gaseous Cr(CO)5(CNMe)⁻, doublet, in loosely held pieces, anion of: pentacarbonyl(methyl isocyanide)chromium; ωB97X-D3(BJ); Cr-C distance (min.) 1.817 Å